Computed values

DFT-PBEsol gives CsNa2Au3Sb2 (R-3m) an atomic volume of 27 A^3/atom.

DFT-PBEsol gives monoclinic Co<sub>2</sub>Pd<sub>2</sub>Ni<sub>3</sub> (Cm, monoclinic) an atomic volume of 12 A^3/atom.